Computed values

Crystal  Symmetry  Functional  Result
triclinic C9H10BrNO4S  #2  r2SCAN+rVV10  DOS effective mass md* of the conduction band 5.9 m0; NC (300 K) 3.6e+20 per cm³; energy offset of the second conduction band from the first 0.05 eV; hole effective mass mh* 2.9 m0; DOS effective mass m*_DOS (holes) 6.9 m0; effective density of states for holes at T = 300 K 4.5e+20 per cm³
VSn2  I4/mcm  r2SCAN  density of states at the Fermi level with spin-orbit coupling 0.32 per eV per atom
monoclinic SrYAuSe3  #11  r2SCAN+rVV10  shear modulus of elasticity 22.3 GPa; E 58.4 GPa; Poisson's coefficient ν 0.31; mass per unit volume 6.60 g cm⁻³; bulk modulus under hydrostatic loading 50.2 GPa; universal anisotropic index 2.3
orthorhombic Pt3CuAl  #63  r2SCAN  shortest Pt–Al bond length 2.60 Å; shortest Pt–Cu bond length 2.60 Å